Computed values

MgCd4Se2Te3 in Cm, no. 8
functional: GGA-PBEsol
remark: without LO-TO splitting
highest-frequency Γ mode without LO–TO splitting: 280 cm^-1

CoCu7 in P2_1/m, no. 11
functional: MACE-MPA-0 (machine-learned potential)
remark: without LO-TO splitting
highest-frequency Γ mode without LO–TO splitting: 239 cm^-1

BaAg2Al in P6_3/mmc, no. 194
functional: MACE-MPA-0 (machine-learned potential)
remark: without LO-TO splitting
highest-frequency Γ mode without LO–TO splitting: 218 cm^-1

Hf2Zr2C3 in P-1, no. 2
functional: MACE-MPA-0 (machine-learned potential)
remark: without LO-TO splitting
highest-frequency Γ mode without LO–TO splitting: 597 cm^-1